DFT results

Ga3Al2NSb4 (space group R3m) by HISS -> calculated E$_{gap}$ 0.00 eV